[r²SCAN] Lu2N2Pt (space group I4/mmm, no. 139), neutral Va_N: M_tot(with vacancy) − M_tot(pristine) = 0.00 μ_B